Computed values

Q: What does rev-vdW-DF2 give for a single Nb-for-Si substitution 3.8 Å under the mixed Co–Si termination of CoSi<sub>2</sub>(110)?
A: The vertical position of Nb above the clean surface's outermost atoms is -3.70 angstrom, the deviation of the niobium atom from the regular lattice position is 0.10 angstrom, the r(Nb–nearest Co) is 2.37 angstrom, the r(Nb–nearest Si) is 2.71 angstrom, the Bader net atomic charge Q(Nb) is 1.13 e and the maximum host-atom displacement is 0.17 angstrom.

Q: What does rev-vdW-DF2 give for Nb substituting for one Ru atom at a depth of 4.6 Å in Ru(10-10)?
A: The vertical position of Nb above the clean surface's outermost atoms is -4.57 angstrom, the deviation of the niobium atom from the regular lattice position is 0.02 angstrom, the r(Nb–nearest Ru) is 2.68 angstrom, the Bader net atomic charge Q(Nb) is 1.19 e and the maximum host-atom displacement is 0.05 angstrom.

Task: estimate the rev-vdW-DF2 result for Nb substituting for one Rh atom at a depth of 3.7 Å in Rh(100).
Answer: vertical position of Nb above the clean surface's outermost atoms -3.73 angstrom, deviation of the niobium atom from the regular lattice position 0.00 angstrom, r(Nb–nearest Rh) 2.70 angstrom, Bader net atomic charge Q(Nb) 1.36 e and maximum host-atom displacement 0.08 angstrom

Q: What does rev-vdW-DF2 give for substitutional Nb at the Ni site 1.4 Å below the Al-terminated NiAl(100) surface (remark: metastable, as a structure with a displaced host atom lies lower)?
A: The vertical position of Nb above the clean surface's outermost atoms is -1.01 angstrom, the deviation of the niobium atom from the regular lattice position is 0.35 angstrom, the r(Nb–nearest Al) is 2.58 angstrom, the r(Nb–nearest Ni) is 2.94 angstrom, the Bader net atomic charge Q(Nb) is -0.79 e and the maximum host-atom displacement is 0.31 angstrom.